Calculated properties

Task: estimate the DFT-HSE06 result for KCdBr3 in R-3.
Answer: calculated minimum direct band gap 4.40 eV

Q: What does DFT-HSE06 give for ReIrGa2Al2 in F222?
A: The calculated minimum direct band gap is 2.09 eV.